Computed values

MnNiSe3 (R-3) was studied in MACE-MPA-0 (machine-learned potential) (remark: not the ground state), where its Debye temperature from elastic wave velocities equals 254.9 K. Within r2SCAN+SOC, Mg incorporated on the Si sublattice in Pt2Si (diplatinum silicide) (I4/mmm, #139) (1 in 8) is found to have a substitution energy of 0.46 eV. intermetallic CaPdBi(110) (F-43m, #216) (7.1 Å film) was studied in r2SCAN, where its average nearest-neighbour interatomic distance equals 2.818 Å, its slab thickness d between the centres of the outermost atoms equals 4.829 Å and its smallest interatomic separation equals 2.751 Å. Within EAM (force field), intermetallic PtAu4Cu5 (P4/mmm, #123) (remark: without LO-TO splitting) is found to have a highest Γ-point phonon frequency of 211 cm-1. Within HSE06, Mg2Cd2Zn4AsTe7 (Cm, #8) (far pair) (remark: doubtful: it includes the strain energy of another functional's geometry) is found to have an energy of the pair relative to the two isolated defects of -0.076 eV. Pd incorporated on the Ni sublattice in Fe2IrCo2NiGa2 (P-4m2, #115) (1 in 4) was studied in PBEsol, where its density of states within about 0.4 eV of the Fermi energy equals 0.816 states/eV per atom, its spin polarization near the Fermi level equals -50.31 % and its highest spin magnetic moment among all atomic sites equals 2.886 μB. A neutral Pt vacancy (site 3 of 5) in TaFePt14 (P4/mmm) (32-atom cell) was studied in PBEsol (remark: doubtful), where its net spin magnetisation per cell equals 8.239 μB. Within r2SCAN, In substituting for Fe in B2 CoFe (Pm-3m) (1 in 16) is found to have a substitution energy of 1.09 eV. MgTi2CuZn2CdSi2 (Amm2, #38) was studied in PET-MAD-S 1.6 (machine-learned potential), where its heat of formation equals -0.25 eV atom⁻¹. The (11-20) surface of V4Cr2Mn3 (P-3m1) (8.0 Å film) was studied in r2SCAN, where its work function equals 4.81 eV. Within r2SCAN, Te (Pm-3m) is found to have a unit-cell parameter a of 3.187 Å, a volumetric mass density of 6.544 g/cm³, an average nearest-neighbour interatomic distance of 3.187 Å and a smallest interatomic separation of 3.187 Å. Measurements on Te (amorphous) find a density of 6 g/cm³ (293 K). Hg incorporated on the Ga sublattice (site 2 of 3) in GaAlO3 (gallium aluminum oxide) (Cm, #8) (1 in 9) was studied in mTASK, where its net spin magnetisation per cell equals 1 μB and its highest spin magnetic moment among all atomic sites equals 0.218 μB.